Calculated properties

Q: What does r²SCAN give for the (100) surface of Tl2ZnSnSe4 (I-42m) (12.0 Å film)?
A: The theoretical band gap is 1.10 eV.

Q: What does r²SCAN give for Cd2SnGeP4 (I-4)?
A: The formation energy is -0.16 eV/atom.

Task: estimate the SevenNet-l3i5 (machine-learned potential) result for AgAsNa₂S₄ (I4̄, no. 82).
Answer: elastic constant C44 8.08 GPa, Poisson's ratio (Hill average) 0.343, longitudinal speed of sound in a polycrystal 3.309 km/s, transverse speed of sound in a polycrystal 1.618 km/s and elastic Debye temperature 188.2 K

Task: estimate the PET-OMAD-S (machine-learned potential) result for Ag₂GeLaSn (I4mm, no. 107).
Answer: elastic constant C44 34.19 GPa, Poisson's ratio (Hill average) 0.328, longitudinal speed of sound in a polycrystal 3.752 km/s, transverse speed of sound in a polycrystal 1.900 km/s and elastic Debye temperature 226.2 K

Task: estimate the MACE-MPA-0 (machine-learned potential) result for BaGa2Al4 (Cmmm).
Answer: formation energy -0.21 eV/atom

Task: estimate the mBEEF result for the CoCuNiTi(110) surface (P4mm, no. 99) (thickness t = 6.3 Å) (remark: doubtful).
Answer: work function 4.70 eV

Task: estimate the r²SCAN result for AsGa₂P (R3̄m, no. 166).
Answer: volume 21.7 Å³/atom

Task: estimate the TM result for NiRhScZn (F4̄3m, no. 216).
Answer: density of states within about 0.4 eV of the Fermi level 0.475 states/eV per atom

Q: What does GGA-PBEsol give for the (110) surface of CaHf4Zn5 (P4/mmm) (9.4 Å film)?
A: The surface energy is 1.55 J/m2.

Q: What does r2SCAN+rVV10 give for a sheet of Bi2SbGaTe6 (Pm) (1 layer)?
A: The mean distance to the nearest neighbour is 2.923 Å, the height between the outermost atoms is 7.572 Å, the lattice constant a is 4.212 Å and the lattice constant b is 7.409 Å.

Task: estimate the r2SCAN+D3(BJ) result for a neutral Ti vacancy (VTi) (site 3 of 3) in O₅SrTi₂ (C2, no. 5) (48-atom supercell).
Answer: net spin moment of the cell 0.000 μB and largest spin moment on one atom 0.816 μB

Q: What does GGA-PBEsol give for a neutral native La interstitial (Laᵢ) in La₂Pd₉Zr (P4/mmm, no. 123) (24-atom supercell)?
A: The density of states within about 0.4 eV of the Fermi level is 0.289 states/eV per atom.

Q: What does GGA-PBEsol give for the ClEuF(100) surface (P4/nmm, no. 129) (thickness t = 10.1 Å)?
A: The ionization potential is 2.03 eV.

Task: estimate the TASK result for a sheet of WReSe3S (remark: doubtful).
Answer: work function 3.84 eV

Task: estimate the PBEsol+D3 result for the Mg₂SSe(110) surface (I4̄2d, no. 122) (thickness t = 10.2 Å).
Answer: electron affinity 3.13 eV

Q: What does MACE-MPA-0 (machine-learned potential) give for the MgN₂Ta(101) surface (I4₁/amd, no. 141) (thickness t = 3.8 Å)?
A: The surface energy is 1.91 J/m2.

Task: estimate the PBEsol+SOC result for a neutral Al vacancy (next to 1 P and 3 Sb) in InAl3P3Sb (R3m) (32-atom cell).
Answer: largest spin moment on one atom 0.203 μB and largest orbital moment on one atom, in size 0.002 μB

Task: estimate the HSE06 result for a neutral Mn antisite on the Au site (MnAu) (site 3 of 3) in Au₃Mn (Fmmm, no. 69) (32-atom supercell).
Answer: density of states within about 0.4 eV of the Fermi level 0.234 states/eV per atom, spin polarisation near the Fermi level -10.55 %, net spin moment of the cell 4.411 μB and largest spin moment on one atom 4.580 μB

Task: estimate the optPBE-vdW result for Ti9MnGe7 (P-31m) (far pair).
Answer: density of states within about 0.4 eV of the Fermi level 0.723 states/eV per atom, spin polarisation near the Fermi level 1.98 %, net spin moment of the cell 3.527 μB and largest spin moment on one atom 2.039 μB

Task: estimate the HSE06 result for Ag₄As₃K₄PRb₄ (Cm, no. 8).
Answer: volume 31.6 Å³/atom

Task: estimate the MACE-MPA-0 (machine-learned potential) result for Hf₂NZn (R3̄m, no. 166).
Answer: volume 15.5 Å³/atom

Q: What does HSE06 give for FeNi₆ (R3̄, no. 148)?
A: The magnetic moment is 1.16 μB/atom.

Q: What does r²SCAN give for the CuF₆Zr(100) surface (C2/m, no. 12) (thickness t = 8.6 Å)?
A: The largest spin moment on one atom is 0.812 μB.

Task: estimate the HSE06 result for vanadium at the Ti position in CdO₃Ti (Pmc2₁, no. 26) (1 of 8 replaced) (remark: doubtful).
Answer: theoretical widest gap near the Fermi level 2.751 eV
Measurements on undoped CdO3Ti (phase not stated) find a band gap of 2.8 eV.

Q: What does LDA give for a 2D sheet of Hf₃S₂Se₆Ti (C2, no. 5) (1-layer) (remark: doubtful: it includes the strain energy of another functional's geometry)?
A: The formation energy is -1.29 eV/atom.

Q: What does HSE06 give for GeNb₄Si₃W₂ (Amm2, no. 38)?
A: The theoretical band gap is 0.00 eV.

Q: What does GGA-PBEsol give for the MgNiSi(100) surface (P4/nmm, no. 129) (thickness t = 3.8 Å) (remark: doubtful)?
A: The work function is 4.29 eV.

Task: estimate the r²SCAN result for the Ag₂AlLa₈(010) surface (C2/m, no. 12) (thickness t = 7.7 Å) (remark: doubtful: the cells may differ in a second way, such as a distortion that only some of them made, so their differences needn't come from the stated change).
Answer: work function 2.94 eV

Q: What does r²SCAN give for the AlRu₄Ta₃(110) surface (P4/mmm, no. 123) (thickness t = 10.8 Å)?
A: The mean distance to the nearest neighbour is 2.616 Å, the distance between the film's outermost nuclei is 8.992 Å and the shortest distance between two atoms is 2.479 Å.

Q: What does HISS give for Hf4AlP (P4/mcc)?
A: The density of states within about 0.4 eV of the Fermi level is 0.375 states/eV per atom.

Q: What does r2SCAN+D3(BJ)-ATM+SOC give for the (110) surface of ZrTi3V2C6 (C2/m) (8.7 Å film) (remark: doubtful: it includes the strain energy of another functional's geometry)?
A: The surface energy is 2.79 J/m2.

Task: estimate the PET-MAD-S 1.6 (machine-learned potential) result for a neutral Pd-on-Ti antisite (site 3 of 3) in Ti5Pd3 (P4/mmm) (32-atom cell, Ti-rich).
Answer: formation energy 1.25 eV